Computed values

SrMgOTe (P63mc)
functional: SevenNet-l3i5 (machine-learned potential)
shear modulus (VRH average): 20.78 GPa
VRH-averaged elastic modulus E: 53.23 GPa
C11: 73.65 GPa
C12: 32.16 GPa
C13: 25.27 GPa
C33: 56.50 GPa

PtTe2 (Pa-3)
functional: GGA-PBEsol
shear modulus (VRH average): 29.73 GPa
VRH-averaged elastic modulus E: 81.62 GPa
C11: 145.8 GPa
C12: 87.66 GPa
C44: 30.15 GPa
polycrystalline Poisson's ratio ν (Hill average): 0.373

Lu2BiPO6 (R3m)
functional: MACE-MPA-0+D3(BJ) (machine-learned potential)
shear modulus (VRH average): 19.56 GPa
VRH-averaged elastic modulus E: 54.31 GPa
polycrystalline Poisson's ratio ν (Hill average): 0.388
polycrystalline P-wave velocity: 3.934 km s⁻¹
speed of sound (shear waves, polycrystal): 1.681 km s⁻¹
elastic Debye temperature θ_D: 222.4 K

half-Heusler TaIrGe
functional: PET-OMAD-S (machine-learned potential)
shear modulus (VRH average): 49.81 GPa
VRH-averaged elastic modulus E: 139.3 GPa
C11: 271.2 GPa
C12: 206.1 GPa
C44: 66.24 GPa
polycrystalline Poisson's ratio ν (Hill average): 0.398

La3YC8 (Immm)
functional: MACE-MPA-0 (machine-learned potential)
shear modulus (VRH average): 39.43 GPa
VRH-averaged elastic modulus E: 105.1 GPa
ω_max(Γ) of the simulation cell: 1676 cm⁻¹
energy of mixing ΔE_mix (reference states: YC2 and LaC2, both in space group I4/mmm): 28.18 meV/atom
polycrystalline Poisson's ratio ν (Hill average): 0.333
polycrystalline P-wave velocity: 5.578 km s⁻¹

V5Si (Cmmm)
functional: PET-OMat-S (machine-learned potential)
shear modulus (VRH average): 61.11 GPa
VRH-averaged elastic modulus E: 165.0 GPa
polycrystalline Poisson's ratio ν (Hill average): 0.350
polycrystalline P-wave velocity: 6.685 km s⁻¹
speed of sound (shear waves, polycrystal): 3.209 km s⁻¹
elastic Debye temperature θ_D: 454.6 K

ZnInGaSnN4 (Pm)
functional: GGA-PBEsol
shear modulus (VRH average): 66.44 GPa
VRH-averaged elastic modulus E: 173.3 GPa
ω_max(Γ) of the simulation cell: 654.2 cm⁻¹
energy of mixing ΔE_mix (reference states: ZnGa2SnN4 and ZnIn2SnN4, both in space group Pmm2): 5.543 meV/atom
polycrystalline Poisson's ratio ν (Hill average): 0.304
polycrystalline P-wave velocity: 5.993 km s⁻¹

Zr6RhSn (Pm-3)
functional: PET-OMat-S (machine-learned potential)
shear modulus (VRH average): 16.58 GPa
VRH-averaged elastic modulus E: 47.25 GPa
C11: 189.6 GPa
C12: 62.07 GPa
C44: 3.47 GPa
polycrystalline Poisson's ratio ν (Hill average): 0.425